Simulation summary

rhombohedral BaSr4 in R-3m, No. 166 | rev-vdW-DF2 | mean density of states in a window of roughly ±0.2 eV centred on EF: 1.214 states/eV per atom
K2Bi2SnS6 in P-31m | LDA (remark: doubtful) | hole effective mass mh* harmonically averaged over directions: 0.686 mₑ
HfPtS4 in P2/m, sheet, 3 layers | PBEsol (remark: doubtful: the cells may differ in a second way, such as a distortion that only some of them made, so their differences needn't come from the stated change) | E_vac − E_CBM: 5.29 eV
hexagonal Ga3Hf5 in P63/mcm, No. 193, Hf-site Nb (15-fold site), x_Nb = 10% | PBE | mean density of states in a window of roughly ±0.4 eV centred on EF: 0.680 states/eV per atom